Compound; Symmetry; Theory; Remark; Result
FeCu3C6N6; P-31m; vdW-DF-cx; -; "near-Fermi-level density of states (DOS, window half-width ≈ 0.4 eV) 0.473 states/eV per atom; spin polarisation of the electronic states near the Fermi level -38.85 %; highest spin moment of any atom 0.560 μB"
SrCaTi2SnO8; Cm; DFT (r2SCAN); doubtful; hole eff. mass (directional harmonic avg.) 2.697 m0